Computed values

DFT (r2SCAN) run on glassy Si₀.₈₂Y₀.₁₈O₁.₉₁ (remark: a learned potential made the glass) finished: static dielectric constant = 5.80
r2SCAN with HSE06's shift run on glassy Ga₀.₄₅Sn₀.₃₅Zn₀.₂O₁.₅₇₅ (remark: a learned potential made the glass) finished: refractive index at 633 nm = 2.021
r2SCAN+rVV10 run on glassy Si–C–N (79 at.% Si, 10 at.% C and 11 at.% N, 2.364 g/cm3) (remark: a learned potential made the glass) finished: Young's modulus = 125 GPa, mean bond length = 2.183 Å, formation energy = 0.0714 eV/atom, pressure = -3.8 GPa
r2SCAN with HSE06's shift run on glassy Al₀.₆Si₀.₂₈B₀.₁₂O₁.₆₄ (remark: a learned potential made the glass) finished: calculated Tauc gap = 6.21 eV, refractive index at 633 nm = 1.606
r2SCAN+rVV10 run on amorphous Ge32Te28Se22S18 (remark: a learned potential made the glass) finished: density = 4.395 g/cm³, Young's modulus = 19.2 GPa, mean coordination = 2.65, mean bond length = 2.452 Å, formation energy = -0.120 eV/atom
DFT (r2SCAN) run on glassy Mo₀.₇₈Al₀.₁₇N₀.₀₅ (remark: a learned potential made the glass) finished: density = 8.654 g/cm³, mean coordination = 12.4, mean bond length = 2.831 Å, formation energy = 0.123 eV/atom
r2SCAN+rVV10 run on amorphous Al74Sr15Zr11 oxide (remark: a learned potential made the glass) finished: density = 3.584 g/cm³, Young's modulus = 115 GPa, mean coordination of the cations = 4.97, mean bond length = 2.011 Å, formation energy = -3.29 eV/atom
DFT (r2SCAN) run on glassy Hf₀.₅₂Sr₀.₁₉Si₀.₁₈Zr₀.₁₁O₁.₈₁ (remark: a learned potential made the glass) finished: static dielectric constant = 13.2